Computed values

We ran LAK on r2SCAN geometries on an In atom (bonded to 5 O; 3.48 Å from the defect) at interstitial H (charge -1; as a hydroxyl; nearest metals Ga at 2.5 Å, In at 2.7 Å, Zn at 3.0 Å, In at 3.4 Å and In at 3.5 Å) in amorphous phase of InGaZnO4 (270 K/ps quench) (remark: such values missed their lab check, which had only other elements; a learned potential made the glass; it may ionize in a larger cell; metals trap two of the electrons, and in HSE06 such forms are almost never as stable as charge +1) and found that its quadrupole coupling C_Q of ¹¹⁵In is 296 MHz.